Computed values

Calculations on a surface Al atom (bonded to 5 O, and to Cl of the adsorbate; 2.0 Å below the adsorbate-free surface's top heavy atom) beside the adsorbed product of the step O-H* + HfCl4 → O-HfCl3* + HCl on amorphous Al2O3 with 7.2 OH per nm² (coverage 0.90 per nm²) with r2SCAN ΔSCF on r2SCAN+rVV10 geometries (remark: its lab check passed, but had no case like this; one small patch, and a learned potential made the glass; the surface is metastable, as it has a lower form; the product may have lower forms) yield a core-level Al 2p3/2 binding-energy shift (relative to the substrate's own line) of 0.49 eV, an initial-state part of the Al 2p3/2 shift (relative to the substrate's own line) of 0.57 eV and a final-state (screening) part of the Al 2p3/2 shift (relative to the substrate's own line) of -0.08 eV.